{"compound": "SnZnAsP", "space_group": "I2₁2₁2₁", "system": "interstitial magnesium (Mgᵢ)", "method": "the study of a defect (r²SCAN, against HSE06's band edges)", "defect formation energy at mid-gap under the most favorable growth conditions [eV]": 1.80, "formation energy of the interstitial with the Fermi level at midgap, referenced to the pure element [eV]": 0.71}
{"compound": "SnMgCu₂Te₄", "space_group": "I4̄2m", "system": "interstitial fluorine (Fᵢ)", "method": "the study of a defect (r²SCAN+rVV10, against HSE06's band edges)", "defect formation energy at mid-gap under the most favorable growth conditions [eV]": 1.57, "formation energy of the interstitial with the Fermi level at midgap, referenced to the pure element [eV]": -3.25}
{"compound": "C₅H₇ON₃S·3H₂O", "space_group": "P1̄", "system": "silicon-for-carbon substitution (SiC)", "method": "the study of a defect (r²SCAN+rVV10, against HSE06's band edges)", "defect formation energy at mid-gap under the most favorable growth conditions [eV]": 3.39}
{"compound": "Sb₂Se₂S", "space_group": "R3̄m", "system": "zirconium-for-antimony substitution (ZrSb)", "method": "the study of a defect (r²SCAN+rVV10, against HSE06's band edges)", "defect formation energy at mid-gap under the most favorable growth conditions [eV]": 0.23}
{"compound": "MgBeSn2As4", "space_group": "I-4", "system": "interstitial Mg", "method": "the study of a defect (r²SCAN+rVV10, against HSE06's band edges)", "defect formation energy at mid-gap under the most favorable growth conditions [eV]": 1.79, "formation energy of the interstitial with the Fermi level at midgap, referenced to the pure element [eV]": 0.64}
{"compound": "ordered In₀.₂₅Al₀.₇₅As", "space_group": "P4̄3m", "system": "copper-for-aluminum substitution (CuAl)", "method": "the study of a defect (r²SCAN, against HSE06's band edges, with one trapped carrier's self-interaction removed)", "defect formation energy at mid-gap under the most favorable growth conditions [eV]": 0.86}
{"compound": "Cu4Sn7S16", "space_group": "R3m", "system": "interstitial C", "method": "the study of a defect (r²SCAN, against HSE06's band edges)", "defect formation energy at mid-gap under the most favorable growth conditions [eV]": 3.22, "formation energy of the interstitial with the Fermi level at midgap, referenced to the pure element [eV]": 3.22}
{"compound": "MgAg₂SiTe₄", "space_group": "I4̄2m", "system": "antimony-for-tellurium substitution (SbTe)", "method": "the study of a defect (r²SCAN+rVV10, against HSE06's band edges)", "defect formation energy at mid-gap under the most favorable growth conditions [eV]": 1.49}
{"compound": "ZnBeSi₂P₄", "space_group": "I4̄", "system": "interstitial selenium (Seᵢ)", "method": "the study of a defect (r²SCAN, against HSE06's band edges)", "defect formation energy at mid-gap under the most favorable growth conditions [eV]": 3.80, "formation energy of the interstitial with the Fermi level at midgap, referenced to the pure element [eV]": 3.24}
{"compound": "Sn₂ZrO₆", "space_group": "P3̄1m", "system": "interstitial copper (Cuᵢ)", "method": "the study of a defect (r²SCAN, against HSE06's band edges)", "defect formation energy at mid-gap under the most favorable growth conditions [eV]": 1.04, "interstitial incorporation energy of copper from its elemental phase, with the Fermi level at the centre of the band gap [eV]": 1.04}
{"compound": "Y2Mo4O15", "space_group": "P21/c", "system": "Ta on Mo's site", "method": "the study of a defect (r²SCAN, against HSE06's band edges)", "defect formation energy at mid-gap under the most favorable growth conditions [eV]": 2.33}
{"compound": "GaCuSeS", "space_group": "I2₁2₁2₁", "system": "platinum-for-gallium substitution (PtGa)", "method": "the study of a defect (r²SCAN, against HSE06's band edges)", "defect formation energy at mid-gap under the most favorable growth conditions [eV]": 1.38}
{"compound": "ordered GeSe₀.₅S₀.₅", "space_group": "Pmc2₁", "system": "arsenic-for-selenium substitution (AsSe)", "method": "the study of a defect (r²SCAN+rVV10, against HSE06's band edges)", "defect formation energy at mid-gap under the most favorable growth conditions [eV]": 0.42}
{"compound": "N₂SeS₂O₂", "space_group": "C2/c", "system": "carbon-for-nitrogen substitution (CN)", "method": "the study of a defect (r²SCAN+rVV10, against HSE06's band edges)", "defect formation energy at mid-gap under the most favorable growth conditions [eV]": 3.17}
{"compound": "Ba2Y2O5", "space_group": "C2/m", "system": "Sn on Y's site", "method": "the study of a defect (r²SCAN, against HSE06's band edges)", "defect formation energy at mid-gap under the most favorable growth conditions [eV]": 0.91}
{"compound": "Hf₃GeO₈", "space_group": "I4̄2m", "system": "interstitial magnesium (Mgᵢ)", "method": "the study of a defect (r²SCAN, against HSE06's band edges)", "defect formation energy at mid-gap under the most favorable growth conditions [eV]": 3.65, "formation energy of the interstitial with the Fermi level at midgap, referenced to the pure element [eV]": 0.23}
{"compound": "Mo₄Lu₂O₁₅", "space_group": "P2₁/c", "system": "interstitial gold (Auᵢ)", "method": "the study of a defect (r²SCAN, against HSE06's band edges)", "defect formation energy at mid-gap under the most favorable growth conditions [eV]": 1.21, "interstitial incorporation energy of gold from its elemental phase, with the Fermi level at the centre of the band gap [eV]": 1.21}
{"compound": "3C-silicon carbide", "space_group": "F4̄3m", "system": "cobalt-for-silicon substitution (CoSi)", "method": "the study of a defect (r²SCAN, against HSE06's band edges)", "defect formation energy at mid-gap under the most favorable growth conditions [eV]": 3.48}
{"compound": "CdBe4Te5", "space_group": "I-4m2", "system": "Tl on Cd's site", "method": "the study of a defect (r²SCAN+rVV10, against HSE06's band edges)", "defect formation energy at mid-gap under the most favorable growth conditions [eV]": 1.10, "defect formation energy at mid-gap on the lowest-energy site under the most favorable growth conditions [eV]": 1.10}
{"compound": "perovskite calcium stannate", "system": "interstitial fluorine (Fᵢ)", "method": "the study of a defect (r²SCAN, against HSE06's band edges)", "defect formation energy at mid-gap under the most favorable growth conditions [eV]": 3.41, "interstitial incorporation energy of fluorine from its elemental phase, with the Fermi level at the centre of the band gap [eV]": -0.06}
{"compound": "AlZn₂CuSe₄", "space_group": "I4̄2m", "system": "interstitial carbon (Cᵢ)", "method": "the study of a defect (r²SCAN, against HSE06's band edges)", "defect formation energy at mid-gap under the most favorable growth conditions [eV]": 4.89, "formation energy of the interstitial with the Fermi level at midgap, referenced to the pure element [eV]": 4.89}
{"compound": "K₂Te₅", "space_group": "C2/m", "system": "interstitial hydrogen (Hᵢ)", "method": "the study of a defect (r²SCAN, against HSE06's band edges)", "defect formation energy at mid-gap under the most favorable growth conditions [eV]": 1.47}
{"compound": "GaZn₂O₂N", "space_group": "Cmc2₁", "system": "interstitial beryllium (Beᵢ)", "method": "the study of a defect (r²SCAN, against HSE06's band edges)", "defect formation energy at mid-gap under the most favorable growth conditions [eV]": 1.58, "formation energy of the interstitial with the Fermi level at midgap, referenced to the pure element [eV]": -1.10}
{"compound": "YZrO3", "space_group": "C2", "system": "interstitial Ni", "method": "the study of a defect (r²SCAN, against HSE06's band edges)", "defect formation energy at mid-gap under the most favorable growth conditions [eV]": 2.40, "formation energy of the interstitial with the Fermi level at midgap, referenced to the pure element [eV]": 1.58}